First-principles data

r2SCAN+rVV10//rev-vdW-DF2 run on dissociation step Mo(HCl)(NH)Cl(ad) → Mo(NH)Cl(ad) + HCl(ad) on β-Mo2N(001) with mixed Mo/N termination (remark: this method puts whole depositions too far uphill) finished: reaction energy with each species adsorbed separately = -0.06 eV
RPBE//r2SCAN+rVV10 run on Si(100)-(2×1) passivated with one H per dimer atom (two per dimer), etch step (*Si)2(*SiH)SiH + HF(g) + NH3(g) → (*Si)2(*SiH)SiF + H2(g) + NH3(g) (HF replacing H, with NH3 as the proton's relay), in-plane supercell area: 1.18 nm2 (remark: not checked against measurements) finished: co-adsorption energy of both molecules before reaction (negative if bound) = -0.26 eV, ΔE_rxn (separated reactants → separated products) = -0.85 eV, reaction energy with products still adsorbed, relative to the separated reactants = -0.63 eV, desorption energy of the two gaseous products together = -0.22 eV
LAK on r2SCAN geometries run on Ga-Zn-O in the amorphous phase (Ga:Zn at. ratio 1:2), O atom (neighbours Ga at 1.87 Å (which has 4 O), Ga at 1.87 Å (4 O), Ga at 1.91 Å (3 O); 3.04 Å from the defect) at an O vacancy holding one H (charge 0; as H on metal; the missing O was bonded to 1 Ga and 3 Zn; nearest metals Ga at 2.0 Å, Zn at 2.0 Å, Zn at 2.3 Å, Zn at 2.6 Å and Ga at 3.5 Å) (remark: not checked against measurements; a learned potential made the glass; this form is never the stable one in HSE06) finished: Fermi contact coupling A_iso of ¹⁷O = -89.0 MHz, ¹⁷O HFC tensor principal value of least magnitude = -80.0 MHz, ¹⁷O hyperfine tensor eigenvalue of second-largest magnitude = -80.0 MHz, principal ¹⁷O hyperfine coupling constant of largest magnitude = -107 MHz
DLPNO-CCSD(T)/CBS//B3LYP-D4 plus ωB97M-V/SMD solvation run on H2O2 + GeF(GeH3)3 reaction yielding H2O + GeF(GeH3)2(OGeH3) in water, undissociated solutes at 1 mol L⁻¹ in pure water, no explicit solvent molecules (remark: checked against only a few measurements) finished: Gibbs free energy change for the reaction at 25 °C = -371.9 kJ mol⁻¹
RPBE run on silicon at the Σ5 (310)[001] symmetric tilt grain boundary in fcc rhodium, areal solute density 1/0.91 nm⁻² (remark: the same calculation in r2SCAN missed its lab check) finished: min E_seg vs. substitutional solute in bulk Rh (E_seg < 0: segregation favored) = -0.66 eV
rev-vdW-DF2 run on solid C6H16F4N2Si (SMILES C[N+]1(C)CC[N+](C)(C)[Si-2]1(F)(F)(F)F), crystalline molecular solid of P21 symmetry, 2 formula units per primitive unit cell finished: density = 1.552 g cm⁻³, lattice parameter along the unique axis = 10.634 Å, lowest optical phonon frequency at q = 0 = 37 cm⁻¹
r2SCAN meta-GGA run on TaN (space group P-6m2), WC-type structure, in tension along [2-1-10], other stresses relaxed finished: ε_trans along [0001] at ε_axial = +15% = -1.5 %, ε_trans along [0001] at ε_axial = +17.5% = -1.7 %, ε_trans along [0001] at ε_axial = +20% = -1.9 %, ε_trans along [0001] at ε_axial = +22.5% = -2.1 %, ε_trans along [0001] at ε_axial = +25% = -2.3 %, ε_trans along [0001] at ε_axial = +27.5% = -2.5 %
r2SCAN meta-GGA run on OsAl (space group Pm-3m), F trapped at a vacancy of Os, F next to 2 Al finished: closest F-Al contact = 1.96 Å, d(F–V_Os) with the vacancy at the nearest ideal Os site = 0.92 Å
r2SCAN+rVV10 run on w-AlN:Y with Y at 8.33% of cation sites, filling adjacent (0001) cation layers successively, Al44Y4N48 supercell, zero stress (remark: this method missed its lab check) finished: thickness coupling coefficient kt² = 7.7 %
rev-vdW-DF2 run on the reaction CH2CCHC* → CHCCHC* + H* on Ni(111) finished: dTS(C-H), breaking bond = 1.36 Å, transition-state imaginary-mode wavenumber with immobile slab atoms, sign dropped = 544 cm⁻¹, net charge on the adsorbate at the saddle point (Bader partitioning) = -0.90 e, zero-point energy contribution to the forward activation barrier = -0.16 eV
DFT-LDA run on bilayer of α-In2Se3-type Ga2S3 (fourfold side up) on α-In2Se3-type Ga2S3 (fourfold side down) sliding from AbBcA BaCcB to AbBcA CbAaC stacking, bottom-up stacking notation, uppercase anions (remark: not checked against measurements; a change to the β form may be easier than sliding) finished: sliding barrier ΔE = 15.44 meV per unit cell, area-normalised energy barrier to interlayer sliding = 1.412 meV/Å²
optB88-vdW//rev-vdW-DF2 run on Ru(acac)2(CO) adsorbed on Ru/Si-terminated CsCl-type RuSi(110), acac: acetylacetonate (remark: the same calculation in rev-vdW-DF2 missed its lab check) finished: E_f (vs. Ru(s), CH4(g), H2O(g), H2(g)) = 10.45 eV
rev-vdW-DF2 run on bond scission of adsorbed SiI2CH3 that gives SiICH3* and I* on copper (111) (remark: the saddle is mainly another motion than the bond's breaking; further bonds break past the saddle) finished: dTS(Si-I), breaking bond = 2.87 Å, transition-state imaginary-mode wavenumber with immobile slab atoms, sign dropped = 75 cm⁻¹, net charge on the adsorbate at the saddle point (Bader partitioning) = -0.23 e, zero-point energy contribution to the forward activation barrier = -0.01 eV
rev-vdW-DF2 run on bare Cu2O(111), ordered monolayer of the alcohol C12H26O (R-OH → RO* + H*, R = dodecyl, H* on a surface anion), 4.84 molecules per nm², 3 per cell (remark: this kind of calculation missed its lab check; such changes were mostly too negative; a non-stoichiometric surface may be more stable; not every molecule is bonded to the surface; protons moved, so the layer isn't quite the equation's product; includes a rearrangement of the surface) finished: work function change upon coating (vacuum level shift, no band bending) = -1.60 eV
PBEsol (partly with r2SCAN force constants) + T-matrix and Boltzmann transport run on zincblende silicon carbide, Fe_C defect, off-site Fe (Fe_i-vacancy-like), q = +1, total spin moment 1 μB, carrier scattering not included (remark: the same calculation in r2SCAN missed its lab check on dopants that give free carriers; the defect's scattering is probably a little low; leaves out scattering by the defect's spin or reorientation; may not be converged in the phonon mesh; from a small supercell, whose images affect the defect strongly; rough, as it relaxed to another structure than r2SCAN's; that move may be an artifact of one k-point; sensitive to a small gap between the defect's levels) finished: phononic thermal conductivity at 300 K with 1 × 10¹⁷ defects per cubic centimeter = 479 W m⁻¹ K⁻¹, lattice thermal conductivity at 300 K for a defect concentration of 1 × 10¹⁸ cm⁻³ = 453 W m⁻¹ K⁻¹, κL at 300 K with 1 × 10¹⁹ defects/cm³ = 329 W m⁻¹ K⁻¹, κph (T = 300 K, N_def = 1 × 10²⁰ cm⁻³) = 151 W m⁻¹ K⁻¹
rev-vdW-DF2 run on nickel monosilicide (NiSi) (space group Pnma), (010) slab, axes: 5.2 × 3.4 × 5.6 Å (remark: not checked against measurements) finished: surface energy γ = 2.05 J/m²